Computed values

r2SCAN ΔSCF on r2SCAN+rVV10 geometries run on TiN(111) with a complete O monolayer at the would-be N positions and 1/3 ML of H bound to O, C atom (in C5H14AlO; bonded to 3 H and C; one of 2 alike) of reacted AlMe2(OiPr) (turned into C5H14AlO (with H from the slab, on O)), θ = 1.08 nm⁻² (remark: not checked against measurements; an idealized termination; other products may be lower) finished: initial-state part of the C 1s shift (relative to C bonded to 3 H and C in gaseous AlMe2(OiPr), after adding the adsorbate-free surface's work function) = 0.15 eV
r2SCAN ΔSCF on r2SCAN+rVV10 geometries run on HfO2(-111) (monoclinic, hydroxylated, 2.3 terminal OH + 2.3 bridging OH + 2.3 H2O per nm²), C atom (in C2H3O2; bonded to 2 O and C) of reacted acetic acid (split into C2H3O2 (on Hf) and H (on O)), θ = 0.76 nm⁻² (remark: not checked against measurements; other products may be lower) finished: initial-state C 1s binding energy shift with respect to C bound to 2 O and another C in gaseous AcOH = 0.07 eV
r2SCAN ΔSCF on r2SCAN+rVV10 geometries run on clean (0001)-oriented α-Al2O3 surface, C atom (bonded to H, N and C; one of 2 alike) of intact adsorbed pyridine, θ = 0.73 nm⁻² (remark: not checked against measurements) finished: initial-state part of the C 1s shift (relative to C bonded to H, N and C in gaseous pyridine) = 1.63 eV
r2SCAN ΔSCF on r2SCAN+rVV10 geometries run on dehydrated amorphous SiO2 with strained, exposed Si sites and 1.4 free OH/nm², C atom (bonded to 3 H and C; C-C 1.48 Å) of intact adsorbed acetone, θ = 0.69 nm⁻² (remark: not checked against measurements; one small patch, and a learned potential made the glass; the surface is metastable, as it has a lower form; at best metastable, as a reacted form is lower) finished: initial-state part of the C 1s shift (relative to C bonded to 3 H and C in gaseous acetone) = 2.09 eV